NbZrHf2N4 (11-20) surface (space group No. 166), 6.3 Å film
functional: DFT-r2SCAN
γ_surf: 2.72 J/m2